| Compound | Symmetry | System | Functional | Result |
|---|---|---|---|---|
| alpha-Al2O3 | R-3c | Hf on Al's site next to Mg on Al's site, charge +1, spin 1/2, about C1 symmetry | DD-PBE0 on HSE06 geometries | net spin on all the Al atoms -0.02 electrons; net spin on all the Hf atoms 0.00 electrons; net spin on all the Mg atoms 0.01 electrons; net spin on all the O atoms 1.02 electrons |
| wurtzite aluminum nitride | - | Co atom occupying an Al lattice site, charge state -2, total spin 1, approximate point group C1 | PBEsol on HSE06 geometries | net spin on all the Al atoms 0.01 electrons; net spin on all the Co atoms 1.83 electrons; net spin on all the N atoms 0.16 electrons |